compound & space group & system & functional & remark & result \\
\hline
monoclinic HfO2 & - & Cu-In pair (Cu_i–In_Hf), charge +2, atom: In with 7 O at 2.11 to 2.34 Å and 1 Cu at 2.56 Å, part of the defect & DFT-r2SCAN & - & ground-state Bader charge of In 1.98 e \\
the reaction CO* → C* + O* on Si/Ti-terminated Ti5Si3(0001) & - & - & harmonic transition-state theory on optB88-vdW//rev-vdW-DF2 & the same calculation in rev-vdW-DF2 missed its lab check on barriers; the program warned about an electronic state & log10(k1/s⁻¹), forward step, T = 200 °C 3.9; log10(k1/s⁻¹), forward step, T = 300 °C 5.6; log10(k1/s⁻¹), forward step, T = 400 °C 6.7; log₁₀ of the surface reaction probability per collision from the gas phase at 300 °C 0.0 \\
TiO2 (anatase, (101) surface, no adsorbates) & - & ordered monolayer of the thiol C6HF5S (R-SH → RS* + H*, R = pentafluorophenyl, H* on a surface anion) & BEEF-vdW on rev-vdW-DF2 geometries & not checked against measurements; a small difference, which magnifies errors & grafting energy per additional molecule between grafting densities of 2.07 and 2.58 nm⁻² (negative = favourable) -0.7 eV; grafting energy per additional molecule between grafting densities of 2.58 and 3.45 nm⁻² (negative = favourable) -0.2 eV \\
polar orthorhombic (Pca21) ZrO2 with Al on 12.5% of the cation sites and compensating vacancies on 3.12% of the O sites & - & clamped to the polar phase's (001) plane at 0% biaxial strain, in its own lowest orientation, one quasi-random Zr28Al4O62 cell & DFT-PBEsol & not checked against measurements; the best-oriented polar phase is strongly distorted & shortest axis of the pseudocubic unit cell 5.019 Å; median of the three pseudocubic lattice parameters 5.031 Å; longest pseudocubic axis 5.225 Å \\
bixbyite-type Y2O3(111) with 0.5 HBr per nm² adsorbed on the clean surface & - & 1.94 nm² surface cell & r2SCAN+rVV10 & from a provisional projection & average O-Y back-bond ICOHP before surface modification (bonds that stay intact, surface O that receives 1 added H) -4.43 eV; mean ICOHP of remaining oxygen–yttrium back bonds after the modification at surface O attached to 1 added H -2.72 eV \\
second transition state in the aqueous cleavage of the Si-N bond of Si(OPO(OH)2)(OH)2-NHSiH3 (a cluster model of nitride in phosphoric acid) by HF with HCl & - & 3 further explicit waters, etchant at 1 mol/L, its parts already together, associative path; at this point: Si-N breaks & B3LYP-D4/C-PCM & - & Si–N distance to the leaving group 2.481 Å; modulus of the imaginary frequency ωi 157 1/cm \\
OH-terminated α-cristobalite SiO2(101), 4.9 single SiOH/nm² & - & reaction Co(CO)3(NO) → Co(CO)2(NO)* + CO (neutral ligand's displacement), 1.63 nm² surface cell & r2SCAN+rVV10 & - & ZPE correction to the activation barrier, relative to the adsorbed state -0.07 eV; ZPE correction to the apparent activation barrier, measured from the separated reactants -0.05 eV; zero-point vibrational contribution to ΔE_ads in the pre-reaction state 0.02 eV; ZPE contribution to the overall reaction energy, with reactants and products both at infinite separation -0.06 eV \\
reaction HF* + O* → OH* + F* on Al/Cu-terminated η2-CuAl(001) (axes b < c < a) & - & - & rev-vdW-DF2 & - & r(F···H) of the scissile bond in the transition structure 0.97 Å; TS H···O distance (bond formation) 2.66 Å; abs(ν_imag) at the TS, rigid slab 307 1/cm; net Bader charge on the adsorbate in the activated complex -1.77 e; ZPE difference between transition state and initial state 0.01 eV \\
H-covered Ru(0001) (θ = 1 ML, fcc sites) & - & Ga atom (in a molecule with no bond to the surface; bonded to 3 C) of intact adsorbed GaEt3, at a coverage of 0.99/nm² & r2SCAN ΔSCF on r2SCAN+rVV10 geometries & not checked against measurements & initial-state part of the Ga 2p3/2 shift (relative to Ga bonded to 3 C in gaseous GaEt3, after adding the adsorbate-free surface's work function) 0.06 eV \\
amorphous phase of Nb2O5 & - & reaction Nb-O + HF → Nb-F + H-O of one molecule with one Nb-O bond, at one typical 1.83 Å bond of the attacked NbO5 unit, leaving O shared by 2 Nb with a bond angle of 136°, transition-state values & r2SCAN+rVV10 & a learned potential made the glass; other bonds change too; the attacked bond doesn't fully break; a higher saddle may lie on the way & imag. freq. (rest of host fixed) 1206 1/cm; Nb–O distance for the scissile bond (attacked to departing atom) 2.02 Å; distance of the molecule's fluorine atom from the attacked niobium atom 2.20 Å; separation of the migrating hydrogen from the molecule-derived fluorine 2.37 Å; leaving O–transferred H separation 1.31 Å \\
HCOOH on Mo(110) in the presence of preadsorbed acac (2.3 ligands/nm²) & - & 1.75 nm² cell, acac: acetylacetonate & rev-vdW-DF2 & this method missed its lab check on clean surfaces; the layer has a lower arrangement that the search missed & adsorbate binding energy (negative = attractive) -1.19 eV \\
monoclinic ZrO2 & P21/c & vacancy-Cl pair (VO–ClO), charge 0, spin 1/2, on the O site with 3 Zr at a mean 2.09 Å and the O site with 3 Zr at a mean 2.09 Å, about C1 symmetry, nucleus: Zr with 7 O at 2.07 to 2.27 Å, 3.09 Å from the atom with the most spin & DFT-HSE06 & hardly checked against measurements for such a metal; much of the isotropic part may be the PAW potential's error; the isotropic part is numerically unsure by about 3 MHz; the orbital term is left out, and may be large; the isotropic part lacks core polarization & ⁹¹Zr isotropic hyperfine coupling constant 27.8 MHz \\
clean Ir(111) & - & band of the antisymmetric N-C stretch of CH3 bonded to N (mixed with the rock of CH3 bonded to N; the higher in wavenumber of 2 such; one mode per cell) at the reacting site before the step SiMe3* → SiMe2* + Me* (earlier: SiMe3(NMe2) dissociates at its bond to NMe2), cell area 1.0 nm² & r2SCAN+rVV10 & such values missed their lab check in r2SCAN+rVV10 & harmonic frequency 1134 1/cm \\
amorphous In-Zn mixed oxide with a molar In-to-Zn ratio of 2:1 & - & 9 O atoms (those within 4 Å of the defect) at an O vacancy (charge 0; the missing O was bonded to 4 In; nearest metals In at 2.0 Å, In at 2.0 Å, In at 2.5 Å, In at 2.6 Å and In at 3.3 Å) & DFT-r2SCAN & not checked against measurements; a learned potential made the glass; it may ionize in a larger cell; includes a lasting rearrangement of the glass & average O 1s XPS binding-energy shift (initial-state approximation, referenced to the same atoms without the defect) 0.38 eV \\
β-Ga2O3 & C2/m & Ga-N pair (Ga_i–N_O), charge +1, spin 1/2, on the O site with 3 Ga at a mean 1.87 Å, about Cs symmetry, nucleus: Ga with 3 O at 1.85 to 1.95 Å, 1 N at 1.96 Å and 1 Ga at 2.52 Å, part of the defect and with the most spin & DFT-HSE06 & this charge is never the stable one; the isotropic part lacks core polarization & isotropic hyperfine parameter a(⁶⁹Ga) 1832 MHz; anisotropic part (A∥ − a_iso)/2 of the ⁶⁹Ga hyperfine interaction 63.6 MHz \\
Si on Ga's site with added H near the interface of pseudomorphic Al0.25Ga0.75N on GaN(0001) & - & 4.2 Å into the Al0.25Ga0.75N from interface 1, the Ga face, (0001), of GaN against Al0.25Ga0.75N & DFT-HSE06 & one site in one model & M_tot (spin) for charge state 0 0.00 μB \\
amorphous In-Ga-Zn oxide (In:Ga:Zn = 5:1:6) & - & O vacancy holding one H (charge 0; as H on metal; the missing O was bonded to 1 In, 1 Ga and 2 Zn; nearest metals Ga at 1.6 Å, In at 2.0 Å, Zn at 2.6 Å, Zn at 2.7 Å and Zn at 2.7 Å) & DFT-HSE06 & not checked against measurements; a learned potential made the glass; it may ionize in a larger cell & energy measured from the midpoint of the two neighbouring charge states' energies (never thermodynamically stable if positive) 1.23 eV \\
metal-ferroelectric-metal stack of (001)-oriented P4mm PbTiO3 and Cr(001) electrodes at zero bias & - & 16 cation planes thick, ending in TiO2 below and PbO above, bcc Cr strained to fit the film, abrupt single-domain model & r2SCAN+rVV10 & not checked against measurements & lower principal epitaxial strain of the electrode on the film (tensile positive) -2.8 %; maximum in-plane principal strain applied to the electrode to match the film (positive for tension) -2.8 % \\
GaN & - & vacancy-S pair (VGa–SN), charge 0, spin 1, about C1 symmetry, nucleus: Ga with 4 N at 1.93 to 1.96 Å, 1.93 Å from the atom with the most spin, the lower in isotropic coupling's size of 2 such & DD-PBE0 on HSE06 geometries & - & nuclear quadrupole coupling constant (NQCC) of gallium-69 11.4 MHz; spin density integrated over the atom's Voronoi cell -0.003 electrons \\
Cl-terminated Si(100)-(2×1) (one Cl per dimer atom) & - & surface Cl atom (bonded to Zn of the adsorbate; 2.7 Å above the adsorbate-free surface's top heavy atom) beside reacted ZnMe2 (split into CH3ClZn (with Cl from the slab, with no bond to the surface) and CH3 (on Si)), at a coverage of 0.85/nm² & PBEsol ΔSCF on r2SCAN+rVV10 geometries & its lab check passed, but had no case like this; other products may be lower & Cl 2p3/2 core-level binding energy (CLBE, from the surface's pre-adsorption vacuum level, aligned to one measured peak) 204.21 eV \\
anatase TiO2 with 2 Y for Ti and 1 Mo for Ti in 16 formula units & - & lowest arrangement found, stress-free, space group P1, the ideal anatase cell's axes a ≤ b, single domain at 0 K and fixed strain & r2SCAN+rVV10 with PBEsol's Born charges and ε∞ & this method missed its lab check; the cell is polar, so this may be a frozen ferroelectric's response & average total (electronic + ionic) dielectric constant 37.5; εa(0) 42.9; b-axis static k value 46.7; static permittivity εc 22.9 \\
the transition state of the gas-phase protolysis Al(CH3CH(CH3)O)(CH3)Cl + HCl → Al(CH3CH(CH3)O)Cl2 + CH4 & - & singlet path & ωB97X-D3(BJ) & - & bond-breaking Al···C distance 2.01 Å; MBO of the breaking Al–C bond 0.87; bond-breaking H···Cl distance 1.44 Å; MBO of the breaking H–Cl bond 0.60; distance between the Al and Cl atoms of the bond being made 2.40 Å; MBO of the forming Al–Cl bond 0.54 \\
iridium interstitial in amorphous Ta3N5 & - & charge state +2, averaged over cells & DFT-r2SCAN & not checked against measurements; a learned potential made the glass; a lower path may be missing; charge or spin leaves the guest in some cells & barrier for 10 Å migration out of its deepest site 2.53 eV \\
elementary step Al(acac)(CH3CH(CH2)CH3)2* → Al(acac)(CH3CH(CH2)CH3)* + CH3CH(CH2)CH3* over RuAl(110) with mixed Al/Ru termination & - & acac: acetylacetonate & optB88-vdW//rev-vdW-DF2 & this method puts whole depositions too far uphill & surface reaction energy ΔE, each adsorbate in its own cell -0.44 eV \\